DFT results

Q: What does r2SCAN give for Pt<sub>2</sub>Zn<sub>3</sub> (C2/m, no. 12)?
A: The interband contribution to ε<sub>2</sub> at 3 eV is 9.5 and the interband contribution to ε<sub>2</sub> at 5 eV is 7.6.